PET-MAD-S 1.6 (machine-learned potential) gives neutral Al on the Y site (site 2 of 2) in Y2Sc3AlN6 [Pm] (24-atom supercell, referenced to the pure elements) a formation energy E_f of 1.54 eV.

DFT (LDA) gives a sheet of Fe3GeTe2 (iron germanium telluride) [P63/mmc] (layer number N = 1) a density of states N(E) averaged over approximately E_F ± 0.2 eV of 0.841 states/eV per atom, a spin polarization P close to the Fermi level of -11.02 % and a maximum site-projected spin moment of 2.283 μ_B.

DFT-PBEsol gives a Cu-on-Ni substitution (site 2 of 4) in PdNi7 [P4/mmm] (7.14% Cu-doped) a density of states N(E) averaged over approximately E_F ± 0.4 eV of 1.502 states/eV per atom, a spin polarization P close to the Fermi level of -59.14 %, a total spin moment per cell of 8.213 μ_B and a maximum site-projected spin moment of 0.691 μ_B.

DFT-HSE06 gives a (100) film of MnPd2Ga (about 8 Å thick ({110} on the underlying tetragonal axes)) a calculated energy band gap of 0.00 eV.